{"formula": "triclinic BaAu2SiS3Se", "sg": "P1", "xc": "SCAN", "remark": "doubtful: it includes the strain energy of another functional's geometry", "heat of formation [eV per atom]": -1.0}